DFT results

r2SCAN predicts that Ca$_{3}$Zn$_{8}$Al (space group R3m) has a ⟨q$_{Bader}$⟩(Ca) of 1.29 e, a ⟨q$_{Bader}$⟩(Zn) of -0.49 e and a ⟨q$_{Bader}$⟩(Al) of 0.04 e. r2SCAN predicts that Sc$_{5}$NiIn$_{2}$ (space group Pbam) has a ⟨q$_{Bader}$⟩(Sc) of 1.33 e, a ⟨q$_{Bader}$⟩(Ni) of -2.43 e and a ⟨q$_{Bader}$⟩(In) of -2.11 e. r2SCAN gives ScRhAl2 (space group Pnma) a ⟨q$_{Bader}$⟩(Sc) of 1.56 e, a ⟨q$_{Bader}$⟩(Rh) of -3.90 e and a ⟨q$_{Bader}$⟩(Al) of 1.17 e. r2SCAN gives LiCaOCl (space group P63mc) a ⟨q$_{Bader}$⟩(Li) of 0.89 e, a ⟨q$_{Bader}$⟩(Ca) of 1.55 e, a ⟨q$_{Bader}$⟩(O) of -1.55 e and a ⟨q$_{Bader}$⟩(Cl) of -0.89 e. r2SCAN+rVV10 predicts that MgSn2Br6 (space group C2/m) has a ⟨q$_{Bader}$⟩(Mg) of 1.71 e, a ⟨q$_{Bader}$⟩(Sn) of 1.18 e and a ⟨q$_{Bader}$⟩(Br) of -0.68 e. r2SCAN predicts that YSb3O9 (space group Cmcm) has a ⟨q$_{Bader}$⟩(Y) of 2.38 e, a ⟨q$_{Bader}$⟩(Sb) of 3.11 e and a ⟨q$_{Bader}$⟩(O) of -1.30 e. r2SCAN+rVV10 predicts that KZnSbSe$_{3}$ (space group P2$_{1}$/m) has a ⟨q$_{Bader}$⟩(K) of 0.82 e, a ⟨q$_{Bader}$⟩(Zn) of 0.77 e, a ⟨q$_{Bader}$⟩(Sb) of 1.07 e and a ⟨q$_{Bader}$⟩(Se) of -0.89 e. r2SCAN predicts that SrPd$_{4}$Bi (space group F-43m) has a ⟨q$_{Bader}$⟩(Sr) of 1.34 e, a ⟨q$_{Bader}$⟩(Pd) of -0.39 e and a ⟨q$_{Bader}$⟩(Bi) of 0.23 e. r2SCAN predicts that LaMgAuIn (space group F-43m) has a ⟨q$_{Bader}$⟩(La) of 1.38 e, a ⟨q$_{Bader}$⟩(Mg) of 1.46 e, a ⟨q$_{Bader}$⟩(Au) of -1.67 e and a ⟨q$_{Bader}$⟩(In) of -1.17 e. r2SCAN gives LiTa$_{3}$Ir$_{4}$Sb$_{4}$ (space group I-42m) a ⟨q$_{Bader}$⟩(Li) of 0.87 e, a ⟨q$_{Bader}$⟩(Ta) of 1.54 e, a ⟨q$_{Bader}$⟩(Ir) of -1.56 e and a ⟨q$_{Bader}$⟩(Sb) of 0.18 e. r2SCAN predicts that LaY$_{2}$Ni$_{2}$ (space group C2/c) has a ⟨q$_{Bader}$⟩(La) of 0.71 e, a ⟨q$_{Bader}$⟩(Y) of 1.34 e and a ⟨q$_{Bader}$⟩(Ni) of -1.70 e. r2SCAN gives Ce$_{2}$Cr$_{2}$Si$_{2}$C (space group C2/m) a ⟨q$_{Bader}$⟩(Ce) of 1.48 e, a ⟨q$_{Bader}$⟩(Cr) of 0.60 e, a ⟨q$_{Bader}$⟩(Si) of -1.24 e and a ⟨q$_{Bader}$⟩(C) of -1.67 e. r2SCAN+rVV10 gives ordered Ba$_{0.5}$Sr$_{0.5}$Sb$_{2}$ (space group Pm) a ⟨q$_{Bader}$⟩(Ba) of 1.26 e, a ⟨q$_{Bader}$⟩(Sr) of 1.39 e and a ⟨q$_{Bader}$⟩(Sb) of -0.66 e. r2SCAN+U+rVV10 predicts that Fe$_{2}$(NH$_{3}$)$_{10}$OCl$_{4}$·8NH$_{3}$ (space group P-1) has a ⟨q$_{Bader}$⟩(Fe) of 1.83 e, a ⟨q$_{Bader}$⟩(O) of -1.13 e, a ⟨q$_{Bader}$⟩(N) of -1.20 e, a ⟨q$_{Bader}$⟩(H) of 0.41 e and a ⟨q$_{Bader}$⟩(Cl) of -0.78 e. r2SCAN gives Ce$_{2}$TaIr$_{4}$Si$_{3}$ (space group P-4m2) a ⟨q$_{Bader}$⟩(Ce) of 1.59 e, a ⟨q$_{Bader}$⟩(Ta) of 1.31 e, a ⟨q$_{Bader}$⟩(Ir) of -1.67 e and a ⟨q$_{Bader}$⟩(Si) of 0.72 e. r2SCAN predicts that Sr$_{2}$In$_{3}$ (space group Cmce) has a ⟨q$_{Bader}$⟩(Sr) of 1.32 e and a ⟨q$_{Bader}$⟩(In) of -0.88 e.